crystal; system; functional; remark; result
a-GaZnO (Ga:Zn = 1:2); "Ga atom (bonded to 4 O; 3.99 Å from the defect) at interstitial H (charge +1; as a hydroxyl; nearest metals Zn at 2.2 Å, Ga at 2.5 Å, Zn at 2.5 Å, Zn at 2.9 Å and Ga at 3.0 Å)"; LAK on r2SCAN geometries; "such values missed their lab check; a learned potential made the glass"; gallium-71 quadrupolar coupling C_Q -12.9 MHz
Ga2O3 in the amorphous state; Ga atom (bonded to 5 O at 1.89 to 2.16 Å), pristine structure from quench run 5; DFT-r2SCAN; "such values missed their lab check; a learned potential made the glass"; "gallium-71 quadrupolar coupling C_Q 8.3 MHz; quadrupolar asymmetry parameter η_Q 0.60"
a-InGaO (In:Ga = 1:5); "Ga atom (bonded to 4 O; to 5 O without the defect; 2.22 Å from the defect) at an O vacancy holding one H (charge +1; as H on metal; the missing O was bonded to 3 Ga; nearest metals Ga at 1.9 Å, Ga at 2.2 Å, Ga at 2.5 Å, Ga at 3.4 Å and Ga at 3.4 Å)"; LAK on r2SCAN geometries; "such values missed their lab check; a learned potential made the glass; includes a lasting rearrangement of the glass"; gallium-71 quadrupolar coupling C_Q -23.1 MHz
amorphous 1:2:1 indium-gallium-zinc oxide; Ga atom (bonded to 5 O at 1.92 to 2.04 Å), pristine structure from quench run 8; DFT-r2SCAN; "such values missed their lab check; a learned potential made the glass"; "gallium-71 quadrupolar coupling C_Q 20.3 MHz; quadrupolar asymmetry parameter η_Q 0.15"